Calculated properties

We ran r2SCAN ΔSCF on r2SCAN+rVV10 geometries on a surface O atom (bonded to H, and to N of the adsorbate; accepting an H bond from O, donating an H bond to O; 0.5 Å above the adsorbate-free surface's top heavy atom) beside reacted NH (turned into H2NO (with OH from the slab, on Si)) on (0001)-oriented crystalline SiO<sub>2</sub> (α-quartz) with 9.7 geminal surface hydroxyls per nm² (coverage 0.70 per nm²) (remark: its lab check passed, but had no case like this; other products may be lower) and found that its E<sub>B</sub>(O 1s) (adsorbate-free surface E<sub>vac</sub> = 0, calibrated to one experimental line) is 539.24 eV, its O 1s core-level shift with respect to the substrate line is 1.24 eV, its O 1s CLS in the initial-state approximation, relative to the substrate peak is 0.92 eV and its final-state (screening) contribution to the O 1s binding energy shift from the substrate line is 0.32 eV.